DFT results

When trigonal MgCd$_{5}$S$_{6}$ (space group No. 157) (+3% uniaxial strain along [0001]) is calculated with DFT (PBEsol), the hole mass (harmonic mean over directions) is 0.394 m_e, the energy relative to the unstrained cell is 4.367 meV/atom and the uniaxial stress, positive in tension is 2.082 GPa.
We ran DFT (PBE) on trigonal Co$_{2}$NBr (space group No. 156) (remark: doubtful) and found that its lattice constant a is 3.259 Å, its lattice constant c is 6.380 Å, its density is 5.994 g/cm³ and its mean distance to the nearest neighbour is 2.001 Å.
When a two-dimensional crystal of HgBr$_{2}$ is calculated with DFT (PBEsol), the electron effective mass is 0.52 m_e.
When rhombohedral LuAl$_{2}$GaO$_{6}$ (space group No. 146) is calculated with DFT (PBEsol), the computed smallest direct gap is 4.077 eV.